Calculated properties

formation of the [TeO(HO2)(OH)2]⁻ anion by H⁺ release from aqueous [Te(HO2)(OH)3], ligand, in any protonation state: peroxide by LC-ωPBE-D3(BJ)/SMD//B3LYP-D4 with no outer waters and a literature proton hydration energy (remark: the same calculation in ωB97M-V/SMD missed its lab check; the method's mean absolute error on like measurements is 4.1 log units) => −log K_a at 25 °C 9.1
[Ta(C2H3O2)2(OH)3](aq) + H2O ⇌ [TaO(C2H3O2)2(OH)2(H2O)]⁻(aq) + H⁺(aq), ligand, in any protonation state: acetate by DLPNO-CCSD(T)/CBS//B3LYP-D4 plus ωB97M-V/SMD solvation with no outer waters and a literature proton hydration energy (remark: the same calculation in ωB97M-V/SMD missed its lab check; the method's mean absolute error on like measurements is 4.4 log units) => −log K_a at 25 °C 2.9
the aqueous equilibrium [Pt(C2H3O2)(H2O)3]⁺ ⇌ [Pt(C2H3O2)(OH)(H2O)2] + H⁺, ligand, in any protonation state: acetate by DLPNO-CCSD(T)/CBS//B3LYP-D4 plus ωB97M-V/SMD solvation with no outer waters and a literature proton hydration energy (remark: the same calculation in ωB97M-V/SMD missed its lab check; the method's mean absolute error on like measurements is 4.4 log units) => −log K_a at 25 °C 2.6
deprotonation of [GaF3(H2O)3] in water to give [GaF3(OH)(H2O)]⁻, H2O and H⁺ by PBE0-D3(BJ)/SMD//B3LYP-D4 with no outer waters and a literature proton hydration energy (remark: the same calculation in ωB97M-V/SMD missed its lab check; the method's mean absolute error on like measurements is 4.1 log units) => −log K_a at 25 °C 3.7
dissociation of [Zn(C3H4N2)2(H2O)4]²⁺ into [Zn(C3H4N2)2(OH)(H2O)]⁺, H⁺ and 2 H2O in water, ligand, in any protonation state: imidazole by LC-ωPBE-D3(BJ)/SMD//B3LYP-D4 with no outer waters and a literature proton hydration energy (remark: the same calculation in ωB97M-V/SMD missed its lab check; the method's mean absolute error on like measurements is 4.1 log units) => −log K_a at 25 °C 4.1
formation of neutral [Cd(C4H4O6)(H2O)5] plus H2O and H⁺ from the [Cd(C4H5O6)(H2O)6]⁺ cation in water, ligand, in any protonation state: L-tartrate by ωB97M-V/SMD//B3LYP-D4 with no outer waters and a literature proton hydration energy (remark: this method missed its lab check; the method's mean absolute error on like measurements is 4.1 log units) => −log K_a at 25 °C -1.2, standard free energy of reaction (ΔG°_r, 25 °C) -6.6 kJ/mol
deprotonation of [Sn(C2O4)(H2O)2] in water to give [Sn(C2O4)(OH)]⁻, H2O and H⁺, ligand, in any protonation state: oxalate by ωB97M-V/C-PCM//B3LYP-D4 with no outer waters and a literature proton hydration energy (remark: the same calculation in ωB97M-V/SMD missed its lab check) => −log K_a at 25 °C 0.5
reaction [Cr(C5H7O2)(H2O)4]²⁺ ⇌ [Cr(C5H7O2)(OH)(H2O)3]⁺ + H⁺ in aqueous solution, ligand, in any protonation state: acetylacetonate by r2SCAN-D4/SMD//B3LYP-D4 with no outer waters and a literature proton hydration energy (remark: the same calculation in ωB97M-V/SMD missed its lab check; the method's mean absolute error on like measurements is 4.0 log units) => −log K_a at 25 °C 0.2
formation of neutral [Zn(CH2N5)(OH)(H2O)3] plus H2O and H⁺ from the [Zn(CH2N5)(H2O)5]⁺ cation in water, ligand, in any protonation state: 5-aminotetrazolate by ωB97M-V/C-PCM//B3LYP-D4 with no outer waters and a literature proton hydration energy (remark: the same calculation in ωB97M-V/SMD missed its lab check) => −log K_a at 25 °C 6.9
aqueous equilibrium [Zr(C2H3O2)(OH)(H2O)5]²⁺ + H2O ⇌ [Zr(C2H3O2)(OH)2(H2O)5]⁺ + H⁺, ligand, in any protonation state: acetate by ωB97M-V/C-PCM//B3LYP-D4 with no outer waters and a literature proton hydration energy (remark: the same calculation in ωB97M-V/SMD missed its lab check) => −log K_a at 25 °C -2.5
reaction [Au(C3H3O4)(H2O)3]²⁺ ⇌ [Au(C3H3O4)(OH)(H2O)2]⁺ + H⁺ in aqueous solution, ligand, in any protonation state: malonate by LC-ωPBE-D3(BJ)/SMD//B3LYP-D4 with no outer waters and a literature proton hydration energy (remark: the same calculation in ωB97M-V/SMD missed its lab check; the method's mean absolute error on like measurements is 4.1 log units) => −log K_a at 25 °C -10.6
[Co(C3H2O4)(H2O)4]⁺(aq) = [Co(C3H2O4)(OH)(H2O)3](aq) + H⁺(aq), ligand, in any protonation state: malonate by ωB97M-V/C-PCM//B3LYP-D4 with no outer waters and a literature proton hydration energy (remark: the same calculation in ωB97M-V/SMD missed its lab check) => −log K_a at 25 °C -1.8